Simulation summary

1. single bromine atom on a suspended graphene membrane with one six-membered ring removed and the 6 pore-rim atoms replaced by oxygen: HSE06-D3(BJ) on r²SCAN+rVV10 geometries (remark: r2SCAN+rVV10 missed the one such barrier measured; the atom probably desorbs more easily than it passes; partly strain, at r2SCAN+rVV10's lattice constant) energy barrier from its landing spot through the sheet to the opposite side 1.19 eV
2. gallium monoarsenide, point defect Ti<sub>Ga</sub>, net spin 0 μB at charge +1 and 1 μB at charge 0: DFT (r2SCAN) (remark: such values missed their lab check) structural relaxation energy of the q = +1 state from the atomic positions of the q = 0 state 0.10 eV, HR factor, q = +1, starting at the q = 0 geometry 4.6, energy of the effective phonon mode at charge +1, 1D configuration coordinate for the +1/0 transition 20 meV, structural relaxation energy of the q = 0 state from the atomic positions of the q = +1 state 0.10 eV, HR factor, q = 0, starting at the q = +1 geometry 4.5, energy of the effective phonon mode at charge 0, 1D configuration coordinate for the +1/0 transition 21 meV
3. boron monophosphide (F-43m), S on P's site at the coherent twin boundary on (111), a rotation twin, charge +1, relative to its site in the bulk on the polar fault's lower-energy side: PBEsol on rescaled r²SCAN geometries (VASP) (remark: not checked against measurements; uncertain by about 0.005 eV from the potential step across the fault) E<sub>seg</sub> (hexagonal stacking, 1.0 Å from the fault midplane toward the cation face) 0.060 eV, site energy at 1.6 Å from the fault center toward the anion face (cubic stacking) 0.017 eV, site energy at 4.3 Å from the fault center toward the anion face (cubic stacking) -0.003 eV
4. amorphous Al<sub>2</sub>O<sub>3</sub> with 7.2 OH/nm², MoO2Cl2 adsorbed on a full inhibitor layer of butyltrihydroxysilane (bound by Si(nBu)(OH)3 + OH* → SiC4H11O3* + H2O; 3.6 per nm²), less one molecule per cell,, 1.11 nm² cell: r²SCAN+rVV10 (remark: not checked against measurements; one patch of a glass that a learned potential made; the reference layer relaxed to a lower form; the slab has a lower form) non-dissociative adsorption energy (negative if bound) -0.95 eV
5. the Σ41 (910)[001] symmetric tilt grain boundary in fcc Ir: DFT (r2SCAN) (remark: this method missed its lab check) grain boundary formation energy 1.833 J/m², excess volume divided by interface area, δV 0.33 angstrom
6. low-density amorphous structure of InGaZnO<sub>4</sub> at 5.53 grams per cubic centimetre, Ga atom (bonded to 4 O; 3.32 Å from the defect) at an O vacancy (charge +2; the missing O was bonded to 1 In, 1 Ga and 1 Zn; nearest metals Ga at 2.0 Å, Zn at 2.1 Å, In at 2.3 Å, Ga at 2.6 Å and Ga at 3.3 Å): LAK on r²SCAN geometries (remark: such values missed their lab check; a learned potential made the glass; includes a lasting rearrangement of the glass) C_Q (e²qQ/h) of ⁷¹Ga 26.3 MHz
7. gas-phase ion-pair formation e⁻ + 4-MeC6H4NH2 → C7H8N⁺ (SMILES Cc1ccc([NH])cc1) + H⁻ + e⁻, parent molecule: 4-methylaniline: r²SCAN-D4//ωB97X-D3(BJ) (remark: not checked against measurements) minimum energy thermochemically required for the reaction at 0 K 10.66 eV
8. BOC(CH<sub>3</sub>)(CHC(CH<sub>3</sub>)(O)) on Rh(111): RPBE//rev-vdW-DF2 (remark: the same calculation in rev-vdW-DF2 missed its lab check) formation energy (gas-phase reference states: BH<sub>3</sub>, H<sub>2</sub>O, CH<sub>4</sub>, H<sub>2</sub>) 4.75 eV
9. gaseous ReO2(OMe)⁻, anion of: methoxodioxorhenium: ωB97M-V//ωB97X-D3(BJ) spin multiplicity of the lowest electronic state 2
10. Ru2Si (Pnma), interstitial Cl: RPBE (remark: not checked against measurements; a host atom left its site as it relaxed; may not be converged with the cell's size) ΔE<sub>f</sub> relative to the most stable Cl site (Ru-rich limit set by E<sub>f</sub> = 0 for a native defect) 2.40 eV, ΔE<sub>f</sub> relative to the most stable Cl site (Si-rich limit set by E<sub>f</sub> = 0 for a native defect) 2.44 eV, E<sub>f</sub> − E<sub>f</sub>,min for Cl sites at mid-range chemical potentials 2.12 eV
11. RhF4 adsorbed on Al/Rh-terminated RhAl(110): detailed balance with unit sticking on RPBE//rev-vdW-DF2 (remark: the same calculation in rev-vdW-DF2 missed its lab check on binding energies) base-10 logarithm of the desorption rate constant in s⁻¹ at 200 °C -36.1, base-10 logarithm of the desorption rate constant in s⁻¹ at 300 °C -26.6, base-10 logarithm of the desorption rate constant in s⁻¹ at 400 °C -20.0
12. cyclo[C(C(CH<sub>2</sub>)<sub>2</sub>)CH(O)CHC(C)CHCH](ads) + O(ads) → cyclo[C(C(CH)(CH<sub>2</sub>))CH(O)CHC(C)CHCH](ads) + OH(ads) on Ru(0001): harmonic transition-state theory on r²SCAN+rVV10//rev-vdW-DF2 (remark: the same calculation in rev-vdW-DF2 missed its lab check on barriers) base-10 logarithm of the per-site forward rate constant in s⁻¹ at 200 °C and unit coverages -7.2, base-10 logarithm of the per-site forward rate constant in s⁻¹ at 300 °C and unit coverages -3.6, base-10 logarithm of the per-site forward rate constant in s⁻¹ at 400 °C and unit coverages -1.1, log10 of the backward rate constant in site⁻¹ s⁻¹ at 300 °C and unit coverages 4.2
13. W (Im-3m), Pt on W's site at the top of the slip by 1/2[1-11] on (110): RPBE on r²SCAN geometries (remark: not checked against measurements; the reference site may not be converged) segregation energy at the site closest to the fault plane (negative = bound) -1.192 eV
14. HfSiO<sub>4</sub>/Si(001), O atom (bonded to 2 Si at 1.64 Å with an angle of 143°; 4.1 Å from the defect's centre; 0.1 Å into the Si from the interface) at a Si dangling bond (backed by three Si) (charge -1; 0.2 Å into the Si from the interface) in a stack: r²SCAN ΔSCF on HSE06 geometries (remark: atoms' shifts narrowly missed their lab check; one small model of the interface; includes this model's interface dipole) O 1s binding energy shift relative to the average inside the defect-free amorphous HfSiO<sub>4</sub> -0.71 eV
15. SiCl<sub>2</sub>N(C(CH<sub>3</sub>)(NCH<sub>3</sub>))(CH<sub>3</sub>)* → Me-amd* + SiCl<sub>2</sub>* on the Ni/Si-terminated NiSi(111) surface, Me-amd: N,N'-dimethylacetamidinate: r²SCAN+rVV10//rev-vdW-DF2 (remark: not checked against measurements) reaction energy with each species adsorbed separately -0.22 eV
16. neutral Cd atom interacting with a neutral I atom in vacuum, lowest electronic state found, head-on collision, by centre-of-mass energy: scalar-relativistic r²SCAN (remark: not checked against measurements) minimum interatomic separation R<sub>min</sub> in a collision at 1000 eV 0.731 angstrom, minimum interatomic separation R<sub>min</sub> in a collision at 3000 eV 0.527 angstrom
17. a-In–Ga–Zn–O with cation ratio In:Ga:Zn = 1:1:4, O atom (bonded to 1 Ga and 2 Zn at 1.79 to 1.96 Å), defect-free, quenched sample 4: r²SCAN with semicore states (remark: such values missed their lab check; a learned potential made the glass) nuclear quadrupole coupling constant C_Q of ¹⁷O 4.33 MHz
18. gaseous Nb(vinyl)Cl4, name: tetrachloro(vinyl)niobium: ωB97M-V without VV10//ωB97X-D3(BJ) (remark: not checked against measurements) static electronic polarizability (α<sub>xx</sub> + α<sub>yy</sub> + α<sub>zz</sub>)/3 19.5 Å3
19. gaseous IrHF5: PBE0-D3(BJ) r(Ir-H) between the central atom and the ligand 1.592 angstrom, shortest Ir-F distance, centre to ligand 1.832 angstrom, longest Ir–F coordination distance at the Ir center 1.915 angstrom, q(Ir) of the central atom, IAO 2.23 e, net atomic charge of the central iridium atom by Bader partitioning 2.50 e
20. neutral Se atom interacting with a neutral Sn atom in vacuum, lowest electronic state found, the interaction energy over the bare nuclei's repulsion: scalar-relativistic r²SCAN (remark: not checked against measurements) screening function φ(0.7 Å) 0.0239, screening function φ(0.8 Å) 0.0167, screening function φ(0.9 Å) 0.0114, screening function φ(1 Å) 0.00785, screening function φ(1.1 Å) 0.00546, screening function φ(1.2 Å) 0.00383
21. ZrH<sub>2</sub>(SH) + H⁻ channel of DEA to gaseous ZrH<sub>3</sub>(SH): CCSD(T)//ωB97X-D3(BJ) (remark: not checked against measurements) minimum energy thermochemically required for the reaction at 0 K 2.34 eV
22. clean NiAl(110), C atom (in a molecule with no bond to the surface; bonded to 3 C and Ru; one of 2 alike) of intact adsorbed Ru(EtCp)2, coverage 1.08 per nm²: r²SCAN on r²SCAN+rVV10 geometries ground-state q<sub>Bader</sub>(C) -0.08 e
23. gaseous BMe2(iPr), name: isopropyldimethylborane: binary-encounter-Bethe (BEB) theory on Hartree-Fock orbitals with an ωB97M-V threshold (remark: not checked against measurements) total electron impact ionisation cross-section at 10 eV 0.00602 Å², total electron impact ionisation cross-section at 12 eV 0.291 Å², total electron impact ionisation cross-section at 15 eV 1.42 Å², total electron impact ionisation cross-section at 20 eV 5.10 Å², total electron impact ionisation cross-section at 30 eV 10.5 Å², total electron impact ionisation cross-section at 50 eV 15.0 Å²
24. hexagonal La2O3 (P-3m1), Cu on La's site, in its lowest form at each charge: hybrid DFT (HSE06) (remark: not checked against measurements) lowest principal elastic dipole moment at charge -2 and E<sub>F</sub> = E<sub>v</sub> (positive sign: defect expands the lattice) 4.8 eV, middle eigenvalue of the elastic dipole tensor, charge state -2, E<sub>F</sub> at the valence band maximum (positive for lattice expansion) 6.5 eV, highest principal component of the elastic dipole tensor, P<sub>max</sub> (charge state -2, Fermi level at the valence band maximum, positive for expansion of the host) 7.0 eV